DFT-HSE06 run on (La, Mo)-codoped t-ZrO2 (P42/nmc) with dopants on 6.25% and 3.12% of cation sites, respectively, zero stress, one Zr29La2MoO64 special quasirandom structure (SQS) (remark: not checked against measurements) finished: computed bandgap (counting any defect levels) = 4.04 eV
HSE06 on r²SCAN+rVV10 geometries run on polar Pca2₁ phase of ZrO2 with 6.25 cat.% Gd and compensating vacancies on 1.56% of O sites, (001) film, in-plane biaxial strain +1%, a single quasi-random Zr30Gd2O63 configuration (remark: not checked against measurements; 4f levels left out) finished: computed bandgap (counting any defect levels) = 5.00 eV
HSE06 on r²SCAN+rVV10 geometries run on nonpolar Pbcn phase of HfO2 with 12.5% cation-site Ta and 6.25% anion-site N substitution, zero stress, one Hf28Ta4O60N4 special quasirandom structure (SQS) (remark: not checked against measurements) finished: computed bandgap (counting any defect levels) = 4.97 eV
HSE06 on r²SCAN+rVV10 geometries run on wz-Ga0.75Sc0.25N with a cation-site Y concentration of 8.33%, σ = 0, Ga32Sc12Y4N48 SQS (one configuration), homogeneous P reversal, wurtzite → h-BN-like → inverted wurtzite finished: computed bandgap (at the transition state) = 2.58 eV
HSE06 on r²SCAN+rVV10 geometries run on polar Pca2₁ phase of Hf0.5Zr0.5O2 with 6.25 cat.% Y and compensating vacancies on 1.56% of O sites, uniform switching with polar-spacer interchange, (001) film, ε_biax = -1%, one quasirandom Hf15Zr15Y2O63 cell finished: computed bandgap (at the transition state) = 5.20 eV
DFT-r2SCAN run on B3-type AlN with Gd at 25% cation-site occupancy, zero stress, one Al36Gd12N48 special quasirandom structure (SQS) (remark: the same calculation in HSE06 missed its lab check; 4f levels left out) finished: computed bandgap (counting any defect levels) = 3.14 eV
DD-PBE0 on r²SCAN+rVV10 geometries run on perovskite-type SrTiO3, biaxially strained (001) film, ε = -1%, space group I4cm (remark: not checked against measurements) finished: computed bandgap = 3.53 eV
HSE06 on r²SCAN+rVV10 geometries run on wurtzite-phase GaN, (0001)-oriented film at -3% biaxial strain, lowest unconstrained polarization-switching path found for 48 formula units finished: computed bandgap (at the transition state) = 3.36 eV
HSE06 on r²SCAN+rVV10 geometries run on monoclinic (P21/c) ZrO2 with Ta on 3.12% of cation sites and N on 1.56% of anion sites, zero stress, one Zr31TaO63N special quasirandom structure (SQS) (remark: not checked against measurements) finished: computed bandgap (counting any defect levels) = 4.79 eV
HSE06 on r²SCAN+rVV10 geometries run on perovskite CaTiO3:Sn (3 Sn_Ti per 8 f.u.), P1, one SQS, σ_ij = 0 (remark: not checked against measurements) finished: computed bandgap = 4.16 eV
HSE06 on r²SCAN+rVV10 geometries run on HfO2 (polar orthorhombic, No. 29) doped with La and Ta on 3.12% and 3.12% of the cation sites respectively, zero pressure, single Hf30LaTaO64 SQS realization, lowest switching path found with all atoms free to move independently, 32 f.u. finished: computed bandgap (at the transition state) = 5.33 eV
HSE06 on r²SCAN+rVV10 geometries run on polar orthorhombic (Pca21) Hf0.5Zr0.5O2 with Be on 3.12% of the cation sites and compensating vacancies on 1.56% of the O sites, stress-free, one quasi-random Zr16Hf15BeO63 cell, uniform polarization reversal through the tetragonal structure finished: computed bandgap (at the transition state) = 5.38 eV